DFT results

According to r2SCANh, Ca8Ge15MoO40 (Pm) has a computed band gap with spin-orbit coupling of 2.15 eV, a density of 5.14 g/cm³ and an energy above competing phases of 22 meV/atom.
According to HSEsol, W8Sb16O47S (P1) has a computed band gap with spin-orbit coupling of 1.97 eV, a density of 6.86 g/cm³ and an energy above competing phases of 20 meV/atom.
At the HSE06 level, Dy15Mg2I15Cl32 (P1) (remark: 4f levels left out) shows a computed band gap with spin-orbit coupling of 2.82 eV.
At the HSE06 level, Ca7PbO8 (Fm-3m) shows a computed band gap with spin-orbit coupling of 3.70 eV.
At the HSE06 level, Li12Ca6PbSi5S24 (P222) shows a computed band gap with spin-orbit coupling of 2.72 eV.
According to HSE06, Cu3MgCdIn3Si4S16 (P-4) has a computed band gap with spin-orbit coupling of 2.72 eV.
At the HSE06 level, AuZn16Ge8Si8As31 (P1) shows a computed band gap with spin-orbit coupling of 0.93 eV, a density of 5.09 g/cm³ and an energy above competing phases of 20 meV/atom.
According to r2SCANh, Ag8PbMg16CdGa6S32 (P1) has a computed band gap with spin-orbit coupling of 2.61 eV, a density of 3.44 g/cm³ and an energy above competing phases of 54 meV/atom.
At the HSEsol level, ordered KBaNbTe0.125S3.875 (Pm) shows a computed band gap with spin-orbit coupling of 2.71 eV, a density of 3.40 g/cm³ and an energy above competing phases of 15 meV/atom.
According to r2SCANh, Hf15Ti7RuWO48 (Cmm2) has a computed band gap with spin-orbit coupling of 1.46 eV, a density of 7.98 g/cm³ and an energy above competing phases of 64 meV/atom.
At the HSE06 level, Mn3FeAl2Ta2N8 (Pc) shows a computed band gap with spin-orbit coupling of 2.71 eV.
According to r2SCANh, AuZn7Al7SnP8S8 (R3m) has a computed band gap with spin-orbit coupling of 1.79 eV, a density of 3.72 g/cm³ and an energy above competing phases of 46 meV/atom.
At the HSE06 level, TlHo2(AsO4)3 (C2/c) (remark: 4f levels left out) shows a computed band gap with spin-orbit coupling of 3.49 eV.
At the HSE06 level, LiMg15Al2Te18 (P-1) shows a computed band gap with spin-orbit coupling of 2.82 eV.
At the HSE06 level, ordered Li2Hg0.5Cd0.5SnS4 (P-42m) shows a computed band gap with spin-orbit coupling of 2.69 eV.
According to HSE06, LiAgZn4Al2O8 (Pc) has a computed band gap with spin-orbit coupling of 2.94 eV.
According to HSE06, Tl3NbO4 (Pmn2_1) has a computed band gap with spin-orbit coupling of 2.85 eV and an energy above competing phases of 25 meV/atom.
At the r2SCANh level, Zn8Ge6IrNbO24 (P-1) shows a computed band gap with spin-orbit coupling of 1.65 eV, a density of 7.10 g/cm³ and an energy above competing phases of 128 meV/atom.
According to HSE06, BiHf4Zr3O16 (P1) has a computed band gap with spin-orbit coupling of 1.61 eV.
According to HSE06+D3, Rb2WSb6O18(IO3)2 (P-3m1) has a computed band gap with spin-orbit coupling of 4.01 eV and an energy above competing phases of 44 meV/atom.
At the HSEsol level, MgAl6GeN8 (P2_1) shows a computed band gap with spin-orbit coupling of 4.93 eV, a density of 3.65 g/cm³ and an energy above competing phases of 13 meV/atom.
According to HSE06, ordered Mg1.5Zn7.5GeF20 (P-1) has a computed band gap with spin-orbit coupling of 4.44 eV, a density of 4.52 g/cm³ and an energy above competing phases of 38 meV/atom.
According to HSE06, Mg47Zn6OsN36 (P-6) has a computed band gap with spin-orbit coupling of 1.15 eV.
At the HSE06 level, V14Mo14O76Se (R3) shows a computed band gap with spin-orbit coupling of 1.39 eV.